Simulation summary

Q: What does r²SCAN+rVV10 give for the (110) surface of HoScCl6 (F222)?
A: The CO adsorption energy with the functional used in this calculation is -0.70 eV.

Task: estimate the r²SCAN+rVV10 result for zinc beryllium telluride (ZnBeTe₂) (P4̄m2).
Answer: magnetic moment 0.0 μB/atom